Simulation summary

Q: What does r²SCAN+rVV10 give for monoclinic (P21/c) Hf0.5Zr0.5O2 with Ce on 12.5% of the cation sites (clamped to the polar phase's (001) plane at -2% biaxial strain, in its own lowest orientation, one quasi-random Hf14Zr14Ce4O64 cell) (remark: the monoclinic phase is strongly distorted)?
A: The β is 98.4 °, the cell volume normalised by the number of cation sites is 34.85 Å3 and the mean biaxial stress (tension positive) is -7.1 GPa.

Task: estimate the PBE0-D3(BJ) result for the gas-phase reaction Cr(dmp)3 → Cr(dmp)2 + dmp (dmp: 3-dimethylaminopropyl) (remark: not checked against measurements).
Answer: bond dissociation energy at 298 K (as an enthalpy) 148.7 kJ/mol and entropy of reaction at 298 K and 1 bar 246 J/(mol K)

Task: estimate the optB88-vdW//rev-vdW-DF2 result for the reaction cyclo[CCCH2CHCHCHCH2CH]* → cyclo[CCCH2CHCHCCH2CH]* + H* on Rh(211) (remark: not checked against measurements).
Answer: ΔE_rxn (species adsorbed separately) 0.49 eV

Q: What does r²SCAN+rVV10 give for the reaction AlCl3 → AlCl2* + Cl* at a full inhibitor layer of (dimethylamino)trimethylsilane (bound by SiMe3(NMe2) → SiC5H14N* + ½ H2; 1.9 per nm²), less one molecule per cell, on bare ruthenium(0001) (1.57 nm² cell) (remark: an unconfirmed saddle)?
A: The r‡(Al–Cl) for the reacting atoms is 2.46 Å, the r‡(Al–Ru) for the reacting atoms is 2.67 Å and the r‡(Cl–Ru) for the reacting atoms is 2.47 Å.